| Formula | System | Theory | Result |
|---|---|---|---|
| clean Ge(100)-p(2×2) surface with asymmetric dimers | C atom (bonded to H and 2 C, and to Ge of the surface) of intact adsorbed pyrrole, 0.78 nm⁻² coverage | r2SCAN+rVV10 | bond length d(C-H) 1.08 angstrom; d_min(C–C) 1.41 angstrom; maximum C–C bond length 1.44 angstrom; r(C_ads–Ge_surf) 2.33 angstrom; height along the surface normal, measured from the adsorbate-free slab's topmost heavy atom 1.6 angstrom |
| (101)-oriented α-cristobalite SiO₂ with a single-silanol surface concentration of 4.9 × 10¹⁴ cm⁻² | C atom (in a molecule with no bond to the surface; bonded to 3 H and Si; one of 3 alike) of intact adsorbed SiMe3(OH), 0.61 nm⁻² coverage | r2SCAN+rVV10 | bond length d(C-H) 1.09 angstrom; bond length d(C-Si) 1.86 angstrom; height along the surface normal, measured from the adsorbate-free slab's topmost heavy atom 3.5 angstrom |